First-principles data

Calculations on perovskite-type YRh3B in Pm-3m with r2SCAN+rVV10 (remark: the magnetic order is undecided) yield a maximum atomic magnetic moment μ_max of 0.18 μ_B, a J_s of 0.08 T, a spin polarization ratio at the Fermi energy (absolute value) of 4 % and an energy advantage of parallel spin alignment over the best alternative arrangement of 2 meV per magnetic atom. Calculations on Bi2MnO4 in P21/c with r2SCAN+U yield a G of 19 GPa and a Young's modulus E of 48 GPa. Calculations on PrPd2In in Fm-3m with r2SCAN+rVV10 yield a mass density of 9.51 g cm⁻³, an energy relative to competing phases of 80 meV atom⁻¹ and a density of states at the Fermi level of 0.59 per eV per atom. With MPB, on r2SCAN with the gap of HSE06, we obtain for LiAlTi2O6 in R3 a lower wavelength bound of a waveguide's anomalous-dispersion regime of 624 nm. With r2SCAN+rVV10, we obtain for HgSbF6 in P-1 a magnetic moment per atom of 0.0 μB/atom. Calculations on Ba2GaNbO6 in Fm-3m with r²SCAN yield a K_0 of 169 GPa. Calculations on Pt7AsS13 in P2/m with HSE06 yield a calculated E_g (direct) of 1.53 eV. Calculations on LaC2 in Immm with rev-vdW-DF2 yield a calculated bandgap of 0.0 eV. Experiment gives LaC2 (tI6 (CaC2 type), I4/mmm) a band gap of 0 eV (a metal, no gap). With r2SCAN+rVV10, we obtain for In6Ga2SeS7 in Pm a magnetic moment per atom of 0.0 μB/atom. With r2SCAN+rVV10, we obtain for Mg3H4O in R-3m (temperature: 300) a κ_ph ∥ c (300 K, BTE, r2SCAN) of 1.58 W/(m K). Calculations on ScW2C3 in P63/mcm with r²SCAN yield a mean atomic volume of 11 Å3/atom. With r²SCAN, we obtain for Ca6Ta7N14 in P-1 a minimum plasma energy over polarizations of 2.46 eV, a median-to-maximum ratio of the plasma frequencies along the three principal axes of 0.88, a solar absorption efficiency of a flat surface of 58 %, a daylight transmittance at a film thickness of 200 nm of 14 %, a plasmonic FOM (−Re ε/Im ε) at 555 nm of 0.00 and a reflectivity R(λ = 555 nm) of 18 %. Calculations on MnAg4 in I4/m with r²SCAN yield a ΔE_f of 0.0 eV atom⁻¹. With r²SCAN, we obtain for schiavinatoite (NbBO4) (temperature: 300, grain: 20) a LTC in the direction of easiest heat flow at 300 K from the phonon Boltzmann equation at the r2SCAN level of 46.24 W/(m K), a direction-averaged phonon thermal conductivity of the isotopically pure crystal at 300 K from the Boltzmann transport equation with r2SCAN of 38.65 W/(m K), a 4ph scattering rate Γ_4ph normalised by the total rate for heat-carrying modes at 300 K (BTE with r2SCAN force constants) of 2.3 %, a κ-weighted median phonon MFP (r2SCAN, BTE, 300 K) of 109.2 nm, a BTE-calculated LTC along the a axis at 300 K using r2SCAN of 34.59 W/(m K) and a r2SCAN lattice thermal conductivity κ_L in the b direction at 300 K from the phonon Boltzmann equation of 34.59 W/(m K). Calculations on Cu2SiTe3 in Pnma (temperature: 900, bands: hse06, carriers: holes, doping: 19) with AMSET without the carriers' screening of phonons (r2SCAN's bands fitted to HSE06's, with spin-orbit coupling) yield an AMSET thermopower at 900 K for 10¹⁹ cm⁻³ hole doping of 397 uV/K, a maximum p-type power factor along the best axis at 900 K from AMSET of 26.7 μW/(cm K²) and a best-to-worst-axis S²σ ratio at 900 K from AMSET, at the hole concentration that maximises the best-axis S²σ of 2.1. With HSE06, we obtain for Ba2AgScO4 in P4/mmm a calculated E_g (direct) of 3.31 eV and a calculated energy gap including spin-orbit interaction of 3.10 eV.